Calculated properties

| Compound | System | Theory | Result |
|---|---|---|---|
| aqueous [GeF2(OH)4]²⁻ | octahedral, singlet | ωB97M-V/SMD//B3LYP-D4 with no outer waters | smallest Wiberg bond order among the Ge–F bonds 0.45; maximum Ge–F Wiberg bond index 0.46; smallest Ge–O(hydroxide) Wiberg bond index (WBI) 0.56; max. WBI(Ge–OH) 0.58 |
| aqueous [GeF<sub>2</sub>(OH)<sub>3</sub>]⁻ ion | trigonal bipyramidal, S = 0 | ωB97M-V/SMD//B3LYP-D4 with no outer waters | smallest Wiberg bond order among the Ge–F bonds 0.46; maximum Ge–F Wiberg bond index 0.49; bond order between germanium and coordinated OH⁻ from Wiberg analysis 0.72 |